{"compound": "rutile tin dioxide", "space_group": "P42/mnm", "system": "substitutional Pd impurity at the Sn site, charge -1, spin 1/2, about C2h symmetry, nucleus: Sn with 6 O at 2.05 to 2.08 Å, 3.69 Å from the atom with the most spin, mean of 4 alike", "method": "PBEsol on HSE06 geometries", "remark": "the isotropic part lacks core polarization", "isotropic ¹¹⁹Sn hyperfine coupling a [MHz]": -217, "axial ¹¹⁹Sn hyperfine coupling b (A∥ = a + 2b) [MHz]": -1.81}